{"formula": "MoCl3 adsorbed on Mo(110)", "xc": "rev-vdW-DF2", "remark": "some starts fell apart, so it may be short-lived", "shortest bond from adsorbate Mo to surface Mo [Å]": 2.41, "shortest bond from adsorbate Cl to surface Mo [Å]": 2.50, "longest Mo-Cl bond length within the adsorbate [Å]": 2.52}